Calculated properties

Crystal & Symmetry & Method & Result \\
\hline
TaNb4C5 & #71 & DFT (r2SCAN) & density 9.06 g/cm³; energy above competing phases 11 meV/atom; cohesive energy 7.81 eV/atom; states at Fermi level 0.35 per eV per atom \\
Fe7Al12 & #2 & DFT (PBEsol) & shear modulus 74 GPa; Young's modulus 188 GPa \\
Tl3TaSe2S2 & P-421m & r²SCAN+rVV10 & magnetic moment 0.00 μB per atom \\
Sm5Tl4 & #139 & DFT (r2SCAN) & formation energy -0.45 eV per atom \\